{"formula": "Ni", "sg": "Fm-3m", "case": "(001) surface, 5.2 Å film", "xc": "EAM (force field)", "E_surf [J m⁻²]": 1.57, "lab value": "Ni (Fm-3m): mean surface energy = 2.385 J/m² (high temperature, printed temperature unit doubtful)"}
{"formula": "wurtzite MgTe", "sg": "P63mc", "case": "(10-10) surface, 12.0 Å film", "xc": "LDA", "remark": "doubtful: it includes the strain energy of another functional's geometry", "E_surf [J m⁻²]": 0.38}